Calculated properties

Hf-Pd-Ag-In compound HfPdAgIn (No. 216)
functional: HSE06
density of states within about 0.2 eV of the Fermi level: 0.291 states/eV per atom
mean Fermi velocity: 6.622 10⁵ m/s

PdAuAg4 (C2/m), (100) surface, 8.5 Å film
functional: r2SCAN
density of states within about 0.2 eV of the Fermi level: 0.293 states/eV per atom

scandium arsenide (Sc2As) (No. 129)
functional: r2SCAN+D3(BJ)-ATM
density of states within about 0.2 eV of the Fermi level: 0.730 states/eV per atom

La2SbTe3(100) (No. 129), 11.1 Å film
functional: r2SCAN
density of states within about 0.2 eV of the Fermi level: 0.456 states/eV per atom

La-Pt-Pd compound La2PtPd2 (No. 71)
functional: rev-vdW-DF2
density of states within about 0.2 eV of the Fermi level: 0.581 states/eV per atom

Sc2InS (R3m), (11-20) surface, 8.8 Å film
functional: r2SCAN
density of states within about 0.2 eV of the Fermi level: 0.695 states/eV per atom

ordered Ba0.5Sr0.5F(11-20) (No. 166), 8.8 Å film
functional: PBEsol
density of states within about 0.2 eV of the Fermi level: 0.332 states/eV per atom

marcasite-type NiSe2(100) (No. 58), 12.1 Å film
functional: PBEsol
density of states within about 0.2 eV of the Fermi level: 0.671 states/eV per atom